Relaxed structures from a DFT study of these cases:
- the reaction La(C2H5)2* + Cl* + C2H6(g) → La(C2H5)3* + HCl(g) at a top La atom (originally bonded to 8 Cl) on LaCl3(10-10)
- the reaction La(C2H5)3* → La vacancy + La(C2H5)3(g) at a top La atom (originally bonded to 8 Cl) on LaCl3(10-10)
- the reaction La* + 3 Cl* → La vacancy + LaCl3(g) at a top La atom (originally bonded to 8 Cl) on LaCl3(10-10)
- the reaction La* + 3 Cl* + 3 C2H6(g) → La vacancy + La(C2H5)3(g) + 3 HCl(g) at a top La atom (originally bonded to 8 Cl) on LaCl3(10-10)
- the etch reaction LaCl3(s) + 3 C2H6(g) → La(C2H5)3(g) + 3 HCl(g) of bulk LaCl3 (P63/m)
- a top La atom (originally bonded to 8 Cl) carrying 2 C2H5 (the surface has 2 Cl fewer) on LaCl3(10-10)
- a top La atom (originally bonded to 8 Cl) carrying 3 C2H5 (the surface has 3 Cl fewer) on LaCl3(10-10)

They can include metastable forms and reference structures, such as a clean host or a free molecule. Learned potentials proposed many of the starting structures, and made any amorphous part.

A slab (C6Cl69H15La24), relaxed in r2SCAN+rVV10 with the first 24 atoms held:
114
Lattice="14.9225 0 0 7.4612 13.1115 0 0 0 32.5" pbc="T T F"
Cl 4.605 1.092 6.001
Cl 12.065 1.092 6
Cl 4.604 5.463 6
Cl 12.065 5.463 6
Cl 12.065 9.834 6
Cl 19.526 9.833 6.001
Cl 1.692 1.092 7.381
Cl 9.152 1.092 7.381
Cl 9.153 5.463 7.381
Cl 16.614 5.463 7.381
Cl 9.153 9.833 7.381
Cl 16.614 9.833 7.381
La 3.735 3.277 7.649
La 11.196 3.277 7.649
La 11.196 7.648 7.649
La 18.657 7.647 7.649
La 11.196 12.018 7.649
La 18.657 12.018 7.649
Cl 6.613 3.278 7.957
Cl 14.074 3.277 7.956
Cl 6.613 7.648 7.957
Cl 14.074 7.648 7.956
Cl 14.074 12.018 7.957
Cl 21.535 12.018 7.956
Cl 4.498 1.088 9.484
Cl 11.959 1.094 9.48
Cl 4.492 5.462 9.486
Cl 11.959 5.463 9.485
Cl 11.965 9.831 9.488
Cl 19.421 9.837 9.484
La 7.431 1.086 9.781
La 14.89 1.083 9.757
La 7.424 5.461 9.765
La 14.888 5.47 9.753
La 7.425 9.838 9.775
La 14.89 9.838 9.788
Cl 1.934 3.276 9.967
Cl 9.396 3.273 9.97
Cl 9.394 7.656 9.968
Cl 16.854 7.659 9.968
Cl 9.395 12.012 9.96
Cl 16.862 12.013 9.974
Cl 6.282 3.262 11.383
Cl 13.762 3.276 11.362
Cl 13.74 7.631 11.41
Cl 6.28 7.654 11.373
Cl 13.764 12.015 11.403
Cl 21.196 12.046 11.399
Cl 1.213 1.044 12.444
Cl 8.616 5.472 12.439
Cl 16.135 5.489 12.436
Cl 8.646 1.076 12.492
Cl 16.096 9.835 12.511
Cl 8.611 9.872 12.474
Cl 20.417 9.83 13.833
Cl 5.531 1.061 13.907
La 15.087 3.266 13.95
Cl 5.513 5.467 13.863
Cl 12.997 9.843 13.916
Cl 13.04 1.186 13.962
Cl 13.056 5.344 13.984
La 7.487 3.276 14.087
La 7.519 7.649 14.055
La 14.912 7.628 14.117
La 7.428 12.035 14.137
La 14.981 12.033 14.138
Cl 3.029 3.247 14.338
Cl 10.363 3.366 14.338
Cl 10.416 7.646 14.37
Cl 17.871 7.606 14.353
Cl 10.385 12.016 14.404
Cl 17.842 12.07 14.607
Cl 0.833 1.14 15.904
H 13.604 2.943 15.95
Cl 15.81 5.397 15.882
Cl 8.236 5.474 15.868
Cl 8.27 9.836 15.895
Cl 15.779 9.79 15.94
Cl 8.297 1.17 15.962
La 18.675 9.755 16.112
La 3.728 1.055 16.219
La 3.749 5.433 16.196
La 11.161 9.787 16.215
La 11.12 5.342 16.305
La 11.238 1.473 16.428
Cl 5.768 7.647 16.445
Cl 5.743 3.273 16.488
Cl 13.228 7.631 16.498
Cl 13.234 12.002 16.515
Cl 20.583 11.967 16.533
C 13.065 3.404 16.798
H 13.513 4.408 16.871
H 17.186 11.478 17.521
Cl 17.801 7.624 17.847
Cl 2.838 3.254 17.855
Cl 10.279 7.697 17.897
Cl 10.298 12.014 17.868
H 13.14 1.61 18.139
C 13.488 2.659 18.068
C 10.349 3.656 18.112
H 14.574 2.577 18.176
H 8.231 3.174 18.232
H 18.744 11.198 18.406
C 17.783 11.74 18.413
C 10.568 0.134 18.477
H 8.573 4.864 18.545
H 10.74 2.719 18.552
H 11.032 4.386 18.619
H 9.609 0.621 18.716
C 8.948 3.85 18.703
H 13.095 3.157 18.955
H 11.216 0.345 19.339
H 17.22 11.317 19.254
H 8.918 3.664 19.781

A slab (C6Cl69H15La24), relaxed in r2SCAN+rVV10 with the first 24 atoms held:
114
Lattice="14.9225 0 0 7.4612 13.1115 0 0 0 32.5" pbc="T T F"
Cl 4.605 1.092 6.001
Cl 12.065 1.092 6
Cl 4.604 5.463 6
Cl 12.065 5.463 6
Cl 12.065 9.834 6
Cl 19.526 9.833 6.001
Cl 1.692 1.092 7.381
Cl 9.152 1.092 7.381
Cl 9.153 5.463 7.381
Cl 16.614 5.463 7.381
Cl 9.153 9.833 7.381
Cl 16.614 9.833 7.381
La 3.735 3.277 7.649
La 11.196 3.277 7.649
La 11.196 7.648 7.649
La 18.657 7.647 7.649
La 11.196 12.018 7.649
La 18.657 12.018 7.649
Cl 6.613 3.278 7.957
Cl 14.074 3.277 7.956
Cl 6.613 7.648 7.957
Cl 14.074 7.648 7.956
Cl 14.074 12.018 7.957
Cl 21.535 12.018 7.956
Cl 4.496 1.095 9.485
Cl 11.959 1.09 9.48
Cl 4.5 5.465 9.485
Cl 11.962 5.458 9.488
Cl 11.958 9.832 9.487
Cl 19.42 9.835 9.484
La 7.43 9.828 9.743
La 7.429 1.093 9.778
La 14.891 1.105 9.753
La 7.428 5.458 9.774
La 14.884 5.461 9.792
La 14.888 9.831 9.781
Cl 1.931 3.288 9.965
Cl 9.398 3.274 9.971
Cl 9.396 7.639 9.956
Cl 16.854 7.644 9.979
Cl 9.398 12.025 9.96
Cl 16.855 12.018 9.976
Cl 21.23 12.028 11.349
Cl 13.73 3.241 11.416
Cl 6.292 3.278 11.387
Cl 13.748 7.645 11.399
Cl 6.286 7.662 11.384
Cl 13.74 12.025 11.392
Cl 1.222 1.134 12.442
Cl 8.691 9.812 12.409
Cl 8.623 1.099 12.495
Cl 16.066 5.432 12.498
Cl 8.638 5.472 12.464
Cl 16.082 9.837 12.491
Cl 5.526 1.124 13.911
Cl 5.502 5.457 13.867
Cl 12.996 5.451 13.925
Cl 13.008 9.833 13.9
Cl 20.487 9.92 13.862
La 7.649 12.019 13.933
Cl 13.063 0.919 14.004
La 14.896 3.247 14.142
La 7.5 3.304 14.106
La 14.943 7.64 14.123
La 7.496 7.654 14.073
La 14.936 12.032 14.096
Cl 10.506 12.031 14.336
Cl 2.911 3.258 14.409
Cl 10.383 3.275 14.446
Cl 17.867 7.64 14.355
Cl 10.394 7.699 14.382
Cl 17.839 12.043 14.395
Cl 0.836 0.977 15.919
Cl 8.257 5.501 15.881
Cl 15.744 5.454 15.939
Cl 8.284 9.932 15.861
Cl 8.24 1.119 15.997
Cl 15.793 9.875 15.953
H 20.95 11.433 16.103
La 3.722 1.101 16.229
La 3.703 5.48 16.199
La 11.19 9.827 16.216
La 18.684 9.882 16.163
La 11.098 1.058 16.318
La 11.182 5.448 16.297
Cl 5.766 7.665 16.418
Cl 13.195 3.186 16.524
Cl 5.739 3.312 16.496
Cl 13.246 7.707 16.525
Cl 13.229 12.024 16.503
C 20.278 11.783 16.909
H 17.324 12.042 17.119
H 20.642 12.801 17.115
Cl 2.825 3.27 17.867
Cl 17.815 7.663 17.869
Cl 10.25 7.784 17.881
Cl 10.314 12.027 17.872
C 10.397 3.863 18.024
H 10.219 2.806 18.245
H 9.418 4.346 18.156
H 20.127 9.951 18.203
C 20.592 10.963 18.163
C 17.397 12.165 18.235
H 6.733 10.746 18.296
H 16.348 12.145 18.536
C 10.663 0.32 18.646
H 12.053 5.253 18.61
H 17.858 11.24 18.613
C 11.415 4.422 19.012
H 20.227 11.471 19.056
H 11.594 0.119 19.181
H 10.037 0.944 19.285
H 12.143 3.668 19.31
H 10.977 4.866 19.908

A slab (C6Cl69H15La24), relaxed in r2SCAN+rVV10 with the first 24 atoms held:
114
Lattice="14.9225 0 0 7.4612 13.1115 0 0 0 32.5" pbc="T T F"
Cl 4.605 1.092 6.001
Cl 12.065 1.092 6
Cl 4.604 5.463 6
Cl 12.065 5.463 6
Cl 12.065 9.834 6
Cl 19.526 9.833 6.001
Cl 1.692 1.092 7.381
Cl 9.152 1.092 7.381
Cl 9.153 5.463 7.381
Cl 16.614 5.463 7.381
Cl 9.153 9.833 7.381
Cl 16.614 9.833 7.381
La 3.735 3.277 7.649
La 11.196 3.277 7.649
La 11.196 7.648 7.649
La 18.657 7.647 7.649
La 11.196 12.018 7.649
La 18.657 12.018 7.649
Cl 6.613 3.278 7.957
Cl 14.074 3.277 7.956
Cl 6.613 7.648 7.957
Cl 14.074 7.648 7.956
Cl 14.074 12.018 7.957
Cl 21.535 12.018 7.956
Cl 4.496 1.088 9.485
Cl 11.961 1.094 9.484
Cl 4.492 5.464 9.484
Cl 11.96 5.462 9.485
Cl 11.965 9.83 9.489
Cl 19.422 9.837 9.485
La 7.429 1.086 9.776
La 14.892 1.086 9.757
La 7.424 5.463 9.763
La 14.889 5.473 9.758
La 7.427 9.836 9.773
La 14.888 9.834 9.791
Cl 1.935 3.28 9.968
Cl 9.394 3.274 9.967
Cl 9.396 7.655 9.965
Cl 16.854 7.658 9.97
Cl 9.396 12.012 9.959
Cl 16.859 12.01 9.975
Cl 6.275 3.269 11.377
Cl 13.768 3.281 11.369
Cl 13.74 7.624 11.423
Cl 6.287 7.655 11.372
Cl 13.762 12.011 11.402
Cl 21.205 12.042 11.398
Cl 1.227 1.048 12.441
Cl 8.618 5.473 12.435
Cl 8.64 1.09 12.474
Cl 16.135 5.499 12.452
Cl 16.086 9.82 12.513
Cl 8.631 9.861 12.47
Cl 20.435 9.821 13.833
Cl 5.531 1.063 13.896
Cl 13.059 1.184 13.947
Cl 5.509 5.48 13.865
Cl 13.008 9.84 13.93
La 15.1 3.269 13.959
Cl 13.065 5.333 14.027
La 7.479 3.282 14.07
La 7.53 7.647 14.06
La 14.916 7.635 14.144
La 7.457 12.024 14.12
La 14.992 12.038 14.127
Cl 3.035 3.257 14.343
Cl 10.37 3.366 14.316
Cl 10.431 7.622 14.394
Cl 17.866 7.633 14.373
Cl 10.401 12.008 14.404
Cl 17.876 12.056 14.472
Cl 0.846 1.134 15.901
Cl 8.301 1.169 15.924
Cl 15.813 5.394 15.903
Cl 8.237 5.464 15.864
Cl 8.292 9.826 15.894
H 13.624 2.914 16.004
Cl 15.811 9.859 15.977
La 18.683 9.803 16.114
La 3.739 1.054 16.217
La 3.754 5.451 16.205
La 11.176 9.774 16.228
La 11.215 1.417 16.343
La 11.113 5.29 16.34
Cl 5.771 7.662 16.445
Cl 5.748 3.275 16.478
Cl 13.248 7.638 16.522
Cl 13.239 12.015 16.51
Cl 20.621 11.952 16.497
C 13.043 3.344 16.841
H 13.497 4.34 16.974
H 17.613 12.059 17.331
Cl 17.808 7.656 17.843
Cl 2.851 3.258 17.857
Cl 10.298 7.666 17.91
Cl 10.307 12.008 17.867
C 13.4 2.548 18.101
C 10.294 3.54 18.08
C 17.96 12.796 18.097
H 12.968 1.528 18.167
H 14.474 2.377 18.214
H 8.142 3.228 18.18
H 10.589 2.548 18.483
H 8.619 4.876 18.542
H 11.032 4.186 18.619
H 18.844 12.361 18.582
H 8.498 0.356 18.657
C 8.909 3.83 18.67
H 13.041 3.06 18.994
C 16.845 13.018 19.115
H 16.511 12.106 19.625
H 8.859 3.619 19.743
H 9.719 0.596 19.896

A slab (C6Cl69H15La24), relaxed in r2SCAN+rVV10 with the first 24 atoms held:
114
Lattice="14.9225 0 0 7.4612 13.1115 0 0 0 32.5" pbc="T T F"
Cl 4.605 1.092 6.001
Cl 12.065 1.092 6
Cl 4.604 5.463 6
Cl 12.065 5.463 6
Cl 12.065 9.834 6
Cl 19.526 9.833 6.001
Cl 1.692 1.092 7.381
Cl 9.152 1.092 7.381
Cl 9.153 5.463 7.381
Cl 16.614 5.463 7.381
Cl 9.153 9.833 7.381
Cl 16.614 9.833 7.381
La 3.735 3.277 7.649
La 11.196 3.277 7.649
La 11.196 7.648 7.649
La 18.657 7.647 7.649
La 11.196 12.018 7.649
La 18.657 12.018 7.649
Cl 6.613 3.278 7.957
Cl 14.074 3.277 7.956
Cl 6.613 7.648 7.957
Cl 14.074 7.648 7.956
Cl 14.074 12.018 7.957
Cl 21.535 12.018 7.956
Cl 4.502 1.096 9.49
Cl 11.958 1.089 9.485
Cl 4.501 5.461 9.485
Cl 11.956 5.462 9.482
Cl 11.959 9.838 9.487
Cl 19.42 9.828 9.483
La 7.427 9.842 9.749
La 7.428 1.093 9.778
La 14.88 1.096 9.78
La 7.432 5.453 9.752
La 14.888 5.461 9.78
La 14.893 9.831 9.778
Cl 1.932 3.276 9.975
Cl 9.397 3.273 9.96
Cl 9.397 7.649 9.961
Cl 16.859 7.641 9.972
Cl 9.389 12.03 9.961
Cl 16.861 12.018 9.973
Cl 6.297 3.3 11.415
Cl 13.736 3.28 11.39
Cl 6.312 7.643 11.359
Cl 13.744 7.644 11.383
Cl 13.772 12.022 11.392
Cl 21.183 11.998 11.402
Cl 8.682 5.44 12.439
Cl 8.683 9.871 12.421
Cl 1.133 1.081 12.473
Cl 8.647 1.121 12.466
Cl 16.092 5.455 12.5
Cl 16.103 9.808 12.484
Cl 5.562 1.079 13.893
Cl 13 5.466 13.911
Cl 5.574 5.561 13.929
Cl 5.578 9.689 13.921
Cl 13.012 9.862 13.873
Cl 13.001 1.114 13.96
La 7.659 7.658 13.953
La 7.552 3.271 14.115
La 14.899 3.281 14.116
La 14.921 7.639 14.101
La 7.457 12.009 14.093
La 15.01 12.035 14.096
Cl 2.961 3.197 14.293
Cl 10.485 7.635 14.342
Cl 10.396 12.01 14.348
Cl 17.899 12.075 14.286
Cl 10.395 3.337 14.412
Cl 17.823 7.631 14.495
Cl 0.835 1.085 15.909
Cl 8.342 1.087 15.945
Cl 8.208 5.596 15.945
Cl 8.285 9.747 15.864
Cl 15.738 9.822 15.941
Cl 15.805 5.467 15.98
La 3.712 5.293 16.078
La 18.604 10.072 16.14
La 3.716 1.024 16.18
La 11.205 9.823 16.176
La 11.128 5.385 16.328
La 11.31 1.15 16.457
Cl 5.773 3.242 16.461
Cl 13.257 3.429 16.546
Cl 13.243 7.66 16.501
Cl 20.73 11.918 16.478
Cl 13.236 12.022 16.487
Cl 4.831 7.572 17.294
H 9.141 3.287 17.654
H 16.559 11.874 17.688
Cl 2.857 3.219 17.832
C 10.201 3.49 17.834
C 17.644 11.792 17.791
Cl 10.291 12.002 17.833
Cl 10.315 7.848 17.882
H 13.515 1.082 18.179
H 10.644 2.596 18.302
H 17.992 12.71 18.287
H 17.504 9.704 18.506
C 12.517 1.039 18.651
H 9.621 5.401 18.742
H 19.071 10.476 18.839
C 17.984 10.665 18.77
C 10.335 4.584 18.892
H 11.346 5.047 18.919
H 12.449 0.011 19.035
H 12.671 3.041 19.497
C 12.492 2.013 19.825
H 17.658 10.841 19.798
H 10.193 4.239 19.919
H 11.525 2.005 20.34
H 13.253 1.791 20.582
